Compound, System, Functional, Remark, Bond dissociation energy at 0 K [eV]
dissociation of YHCl2 into YCl2 and H in the gas phase, -, r2SCAN-D4//ωB97X-D3(BJ), not checked against measurements, 2.93
dissociation of HfCl(NH2)3 into Hf(NH2)3 and Cl in the gas phase, -, r2SCAN-D4//ωB97X-D3(BJ), not checked against measurements, 5.47
the gas-phase dissociation VBr → V + Br, -, ωB97M-V//ωB97X-D3(BJ), "not checked against measurements; includes a large, rough spin-orbit shift; a ground state's spin is unsure", 3.59
gas-phase dissociation nacnac → CH3NCCHC(CH3)NCH3 + CH3, "parent molecule: the neutral radical of the N,N'-dimethyl-2,4-pentanediiminato ligand", r2SCAN-D4//ωB97X-D3(BJ), not checked against measurements, 1.62
dissociation of ZrClI into ZrCl and I in the gas phase, -, B2GP-PLYP-D3(BJ)//ωB97X-D3(BJ), not checked against measurements; a ground state's spin is unsure, 4.09
gas-phase HNiPr2 fragmentation yielding CH3CHNHCH(CH3)2 and CH3, parent molecule: diisopropylamine, r2SCAN-D4//ωB97X-D3(BJ), not checked against measurements, 3.01
gas-phase dissociation CoMe(CO)4 → Co(CO)4 + CH3, -, ωB97M-V//ωB97X-D3(BJ), not checked against measurements; the double hybrid and the other functionals disagree, 1.60
gas-phase dissociation SiMe3(iPr) → SiMe2(iPr) + CH3, -, CCSD(T)//ωB97X-D3(BJ), not checked against measurements, 3.94
gas-phase dissociation SiH2Et2 → SiH2Et + C2H5, -, r2SCAN-D4//ωB97X-D3(BJ), not checked against measurements, 3.29
the gas-phase dissociation nBuNH2 → CH3CH2CH2CH2NH + H, parent molecule: butylamine, ωB97M-V//ωB97X-D3(BJ), not checked against measurements, 4.18
gas-phase dissociation GeCpMe3 → GeMe3 + Cp, -, r2SCAN-D4//ωB97X-D3(BJ), not checked against measurements, 2.57
gas-phase dissociation AcOEt → CH3CHOC(O)CH3 + H, parent molecule: ethyl acetate, ωB97M-V//ωB97X-D3(BJ), not checked against measurements, 4.11
gas-phase dissociation TaCl3(NEtMe) → TaCl3 + NEtMe, -, B2GP-PLYP-D3(BJ)//ωB97X-D3(BJ), not checked against measurements; a ground state's spin is unsure, 3.99
gas-phase dissociation Se(NMe2) → Se + NMe2, -, B2GP-PLYP-D3(BJ)//ωB97X-D3(BJ), not checked against measurements, 2.49
gas-phase dissociation WF5(SMe) → WF4(SMe) + F, -, r2SCAN-D4//ωB97X-D3(BJ), not checked against measurements, 4.49
gas-phase dissociation toluene → Ph + CH3, -, r2SCAN-D4//ωB97X-D3(BJ), not checked against measurements, 4.01
gas-phase dissociation NMe2Pr → CH3NCH2CH2CH3 + CH3, "parent molecule: N,N-dimethylpropylamine", ωB97M-V//ωB97X-D3(BJ), not checked against measurements, 3.25
the gas-phase dissociation InBr3(CO) → InBr3 + CO, -, B2GP-PLYP-D3(BJ)//ωB97X-D3(BJ), not checked against measurements, 0.32
the gas-phase dissociation GeMe3(CH2Ph) → GeMe3 + CH2Ph, -, r2SCAN-D4//ωB97X-D3(BJ), not checked against measurements, 2.68
the gas-phase dissociation Si(nBu)F2 → SiF2 + nBu, -, PBE0-D3(BJ)//ωB97X-D3(BJ), not checked against measurements, 1.78
Co(O2CH) → Co + O2CH (gas phase), -, r2SCAN-D4//ωB97X-D3(BJ), not checked against measurements, 3.67
the gas-phase dissociation HfHF3 → HfF3 + H, -, ωB97M-V//ωB97X-D3(BJ), not checked against measurements, 3.45
the gas-phase dissociation AlCl2(SMe) → AlCl2 + SMe, -, r2SCAN-D4//ωB97X-D3(BJ), not checked against measurements, 3.61
the gas-phase dissociation Fe(CO)(NO) → Fe(CO) + NO, -, CCSD(T)//ωB97X-D3(BJ), not checked against measurements; some of this molecule's thresholds have a large triples correction; a ground state's spin is unsure, 2.31
splitting of LiF(g) into atomic lithium and atomic fluorine, -, r2SCAN-D4//ωB97X-D3(BJ), not checked against measurements, 5.74
gas-phase dissociation MoCpMe(CO) → MoMe(CO) + Cp, -, r2SCAN-D4//ωB97X-D3(BJ), not checked against measurements; a ground state's spin is unsure, 3.81
gas-phase Ta(SH)3 fragmentation yielding Ta(SH)2 and SH, -, r2SCAN-D4//ωB97X-D3(BJ), not checked against measurements; a ground state's spin is unsure; the neutral has a lower form, 3.88
gas-phase dissociation GaMe3(OH2) → GaMe3 + H2O, -, PBE0-D3(BJ)//ωB97X-D3(BJ), not checked against measurements, 0.36
gas-phase dissociation SiF2(NHMe) → SiF(NHMe) + F, -, ωB97M-V//ωB97X-D3(BJ), not checked against measurements, 4.32
dissociation of MoH6 into MoH5 and H in the gas phase, -, r2SCAN-D4//ωB97X-D3(BJ), not checked against measurements, 2.54
dissociation of SeOBr into SeO and Br in the gas phase, -, CCSD(T)//ωB97X-D3(BJ), not checked against measurements, 1.74
the gas-phase dissociation Ge(SH) → Ge + SH, -, B2GP-PLYP-D3(BJ)//ωB97X-D3(BJ), not checked against measurements; an atom's spin-orbit lowering may be too small, 3.32